Formula	Case	Method	Mean interatomic distance of the O-Mo bonds to the surface [Å]	Mean interatomic distance of the C-Mo bonds to the surface [Å]	Mean charge of a molecule's largest adsorbed fragment from Bader analysis [e]	Dipole moment change per cell with respect to the uninhibited surface (positive end outward = positive) [e Å]
pristine Mo(110)	inhibitor layer of benzoic acid (bound by PhCOOH → C7H5O2* + ½ H2), 1.54 nm² supercell, coverage of 0.7 molecules/nm²	r2SCAN+rVV10	2.02	2.49	-1.99	0.27